Computed values

HSE gives YScInN3 (space group P3m1) (-1.5% biaxial strain in the (10-10) plane) a calculated energy band gap of 2.17 eV.
HSE predicts that orthorhombic Gd3Pd2Rh4In3 (space group No. 44) has a calculated energy band gap of 0.00 eV.